H-terminated Si(110) (apart from the reaction site), band of the rock of AsH2 bonded to Ge (mixed with the wag of AsH2 bonded to Ge; one mode per cell) at the reacting site after the step AsH3(g) → AsH2* + H* (at two bonded surface atoms (bare Ge and bare Ge)), cell area 1.3 nm²
functional: r2SCAN+rVV10
remark: the product may have lower forms
contribution of the assigned motion to the band: 66 %

α-cristobalite SiO2(101) with a single-silanol density of 4.9 nm⁻², band of the bend of OH bonded to Hf and Zr (mixed with the Zr-O stretch of OH bonded to Hf and Zr; torsion of OH bonded to Si; the 2nd highest in wavenumber of 3 such; one mode per cell) at the reacting site after the step Zr-O-H* + HfCl4 → Zr-O-HfCl3* + HCl (earlier: ZrCl4 binds at O-H and loses Cl as HCl, then H2O replaces the grafted group's Cl with OH, releasing HCl (three times)), cell area 1.6 nm²
functional: r2SCAN+rVV10
remark: the product may have lower forms; less sure, as it couples to atoms that were held
contribution of the assigned motion to the band: 29 %